Calculated properties

cubic copper (Fm-3m), substitutional-interstitial Mn-H pair (Mn on the Cu site), 108-site supercell, 1.80 Å apart, sharing 3 host neighbours, H beside 3 Cu
functional: r2SCAN meta-GGA
shortest H-Cu interatomic distance: 1.62 Å